First-principles data

According to RPBE//rev-vdW-DF2, the reaction Ir(hfac)(CO)2* → Ir(CO)2* + hfac* on Ir(111) precovered with 5.6 NH per nm² (1.61 nm² cell, hfac: hexafluoroacetylacetonate) (remark: the layer has a lower arrangement that the search missed; the barrier may be too high, as the path starts above the reactants' lowest state; counts from the reactant's rearranged layer; the top may be too high, as its layer is in a higher form than the reactant's; the search may have missed a lower arrangement of the layer) has an Ea,app (from the gas-phase reactant) of 2.03 eV. According to r2SCAN+rVV10//rev-vdW-DF2, the reaction Mo((CH3)3CN)2Cl2* → Mo(CH3C(CH2)(CH3)N)((CH3)3CN)Cl2* + H* on Mo(110) precovered with 2.3 (CH3)3CN per nm² (1.75 nm² cell) (remark: the same calculation in rev-vdW-DF2 missed its lab check on clean surfaces' barriers) has an Ea,app (from the gas-phase reactant) of -3.35 eV and a change in transition-state energy from the clean surface, with both energies relative to the gas of 2.04 eV. According to RPBE//rev-vdW-DF2, the reaction Ti(N(CH3)2)3(Cp)* → Ti(N(CH3)2)3* + (Cp)* on Si-terminated C54-TiSi2(111) precovered with 3.3 N(CH3)2 per nm² (periodic surface cell of 1.82 square nanometres) has an Ea,app (from the gas-phase reactant) of 4.30 eV. At the r2SCAN+rVV10//rev-vdW-DF2 level, the bond-breaking step N2H4* → NH2NH* + H* on chlorine-precovered rhodium (211), 5.6 Cl nm⁻² (periodic surface cell of 1.07 square nanometres) (remark: the same calculation in rev-vdW-DF2 missed its lab check on clean surfaces' barriers; the layer rearranges into a higher form than its reference, and a lower one may exist; any barrier to entering the layer is left out; the slab's lower magnetic state isn't used) shows an Ea,app (from the gas-phase reactant) of -0.98 eV. At the optB88-vdW//rev-vdW-DF2 level, the reaction Ru(EtCp)2* → Ru(EtCp)* + (EtCp)* on Ru(0001) precovered with 7.5 CO per nm² (periodic surface cell of 1.59 square nanometres) (remark: the same calculation in rev-vdW-DF2 missed its lab check on clean surfaces' barriers; any barrier to entering the layer is left out; DFT didn't follow the whole path) shows an Ea,app (from the gas-phase reactant) of -0.53 eV.